With TASK, we obtain for the (001) surface of Sc2Ti2Sn2N (I4/mmm) (7.4 Å film) a density of states within about 0.2 eV of the Fermi energy of 0.628 states/eV per atom.

With r2SCAN, we obtain for vanadium at the Nb position in a sheet of NbOBr2 (on 1 of 8 sublattice sites) an ionization potential of 5.95 eV.

With GAM, we obtain for the WPd3Cu2 (110) surface (P4/mmm) (5.9 Å thick layer) (remark: doubtful: it includes the strain energy of another functional's geometry) a surface energy σ of 1.77 J m-2.

With PBEsol, we obtain for hexagonal ScRuSi a density of states within about 0.2 eV of the Fermi energy of 0.295 states/eV per atom.